DFT results

We ran r²SCAN+rVV10//rev-vdW-DF2 on the reaction MoCp(CO)2(NO)* → MoCp(CO)(NO)* + CO* on Mo(110) precovered with 9.1 CO per nm² (1.75 nm² cell) (remark: the same calculation in rev-vdW-DF2 missed its lab check on clean surfaces' barriers; the barrier may be too high, as the path starts above the reactants' lowest state) and found that its E<sub>TS</sub>(covered) − E<sub>TS</sub>(clean), both relative to the gas phase is 2.05 eV.
We ran rev-vdW-DF2 on the HCHO* → HCO* + H* step on the (0001) facet of Ru precovered with 1.3 DMPD per nm² (1.59 nm² cell, dmpd: 2,4-dimethylpentadienyl) (remark: this method missed its lab check on clean surfaces' barriers; the clean surface's cell may differ in width) and found that its E<sub>TS</sub>(covered) − E<sub>TS</sub>(clean), both relative to the gas phase is 0.09 eV.
We ran optB88-vdW//rev-vdW-DF2 on the elementary step Si<sub>3</sub>H<sub>8</sub>(ads) + I(ads) → SiH<sub>3</sub>SiH<sub>2</sub>SiH<sub>2</sub>(ads) + HI(ads) on Si-terminated TaSi<sub>2</sub>(10-12) at a precoverage of 6.5 I nm⁻² (1.53 nm² cell) (remark: the same calculation in rev-vdW-DF2 missed its lab check on clean surfaces' barriers; the barrier may be too high, as the path starts above the reactants' lowest state; the surface itself rearranges; the layer rearranges into a higher form than its reference, and a lower one may exist; the search may have missed a lower arrangement of the layer; a lower path, on which other bonds change too, may exist; it binds differently on the clean surface; the clean surface's value is doubtful) and found that its E<sub>TS</sub>(covered) − E<sub>TS</sub>(clean), both relative to the gas phase is 3.18 eV.
We ran RPBE//rev-vdW-DF2 on the reaction Ir(cod)(Cp)* → Ir(cyclo[CCHCHCHCH])(cod)* + H* on Ir(211) precovered with 7.7 O per nm² (1.82 nm² cell, cod: 1,5-cyclooctadiene) (remark: the barrier may be too low, as DFT didn't follow the whole path; the clean surface was searched harder than the layer; it binds differently on the clean surface; the clean surface's value is doubtful) and found that its E<sub>TS</sub>(covered) − E<sub>TS</sub>(clean), both relative to the gas phase is 0.72 eV.
When the reaction Al(CH3)2Cl* → Al(CH3)2* + Cl* on Al-terminated Al3Ta(110) precovered with 8.6 C per nm² (1.4 nm² cell) is calculated with RPBE//rev-vdW-DF2 (remark: the layer has a lower arrangement that the search missed; the surface itself rearranges; may include a further rebuilding of the surface; the clean surface was searched harder than the layer; the clean surface's value is doubtful; further bonds break past the saddle), the E<sub>TS</sub>(covered) − E<sub>TS</sub>(clean), both relative to the gas phase is -1.60 eV.
We ran RPBE//rev-vdW-DF2 on the reaction Si2Cl6* → 2 SiCl3* on Co/Si-terminated CoSi(100) precovered with 1.3 iPr-amd per nm² (1.56 nm² cell, iPr-amd: N,N'-diisopropylacetamidinate) (remark: only an estimate, as no saddle converged; the clean surface's cell may differ in width) and found that its E<sub>TS</sub>(covered) − E<sub>TS</sub>(clean), both relative to the gas phase is 1.98 eV.